{"compound": "As3TlY2", "space_group": "P-6m2, #187", "method": "DFT (PBE)", "DOS within ~0.2 eV of E_F [states/eV per atom]": 0.323}